1. t-Hf0.5Zr0.5O2 (112) slab in vacuum (P42/nmc, 7 cation layers), 3.6 x 3.6 x 5.2 Å reference cell for hkl, interleaved Hf and Zr planes, uncovered surfaces: LDA on r2SCAN+rVV10 geometries (remark: not checked against measurements; it may have no barrier to the lower form; only metastable) surface energy σ (mean of both faces) 1.84 J/m^2, absolute electrostatic potential energy difference between the vacuum regions on either side of the slab 0.12 eV
2. t-ZrO2 (101) slab in vacuum (P42/nmc, 6 cation layers), indices for (a, b, c) = (3.6, 3.6, 5.2) Å, 2 H2O(ads) per 45 Å² on each side: r2SCAN on r2SCAN+rVV10 geometries (remark: the same calculation in r2SCAN+rVV10 missed its lab check) surface energy σ (mean of both faces, relative to the crystal and free H2O at 0 K) 0.28 J/m^2, adsorption energy per H2O relative to the bare film (negative if favorable) -1.367 eV
3. Co in Fm-3m, (553) surface, unreconstructed, vicinal to (111): RPBE on rescaled PBEsol geometries (remark: not checked against measurements) surface energy σ 2.04 J/m^2; vs measured: Co (Fm-3m): mean surface energy = 1.95 J/m² (solid-vapour, near melting point)
4. TiN in Fm-3m, (553) surface, unreconstructed, vicinal to Ti-ended (111), second lowest-energy edge termination in PBEsol at midway chemical potentials, whose least coordinated atom is Ti with 2 neighbours, with 0.33 fewer N atoms per period than the crystal and its terraces would have: LDA on rescaled PBEsol geometries (remark: not checked against measurements) surface energy σ (chemical potentials midway between the pure elements' limits) 4.60 J/m^2